| formula | symmetry | system | theory | remark | largest atomic spin magnetic moment [μB] | lab value |
|---|---|---|---|---|---|---|
| monoclinic V2CaO6 | C2/m, monoclinic | C-on-O substitution (C_O) (site 3 of 3), 1 in 18 | MVS | doubtful: differences from other cells or methods may come from unequal k-meshes, smearings or other settings | 0.727 | - |
| tetragonal Bi2O2Se | I4/mmm, tetragonal | Zn-on-Bi substitution (ZnBi), 1 in 10 | PBEsol | - | 0.172 | - |
| monoclinic CoCu2SiO5 | C2/m, monoclinic | - | LDA+U | doubtful | 2.623 | - |
| tetragonal Cr2La3N6(101) slab | I4/mmm, tetragonal | 7.5 Å film | r2SCAN | doubtful | 1.769 | - |
| trigonal In6N4PAs | P3m1, trigonal | neutral As-on-In antisite defect (AsIn) (site 5 of 6), 36-atom cell | PBE0 | - | 0.000 | - |
| orthorhombic Ga2GeO5 | Pnnm, orthorhombic | Cr-on-Ge substitution (CrGe), 1 in 4 | r2SCAN | doubtful | 1.644 | - |
| tetragonal NiFe2As(100) slab | I4/mmm, tetragonal | 7.0 Å film | HSE06 | - | 3.270 | - |
| LaTaO4 | Cmc21 | Pd substituting for Ta, 12.5% Pd | WC | doubtful: the cells may be in different spin or electronic states, so their differences needn't come from the stated change | 0.548 | - |
| monoclinic CuFrCl3 | C2/c, monoclinic | - | TM | - | 0.000 | - |
| trigonal VWS3Te | P3m1, trigonal | - | HSE12 | - | 1.240 | - |
| hexagonal MnB2 | P6/mmm, hexagonal | - | HSE06 | - | 3.305 | ordered moment 2.6 μB (for Mn, 77 K) |
| orthorhombic CrThS3(100) slab | Pnma, orthorhombic | 3.5 Å film | HSE06 | not the ground state | 3.516 | - |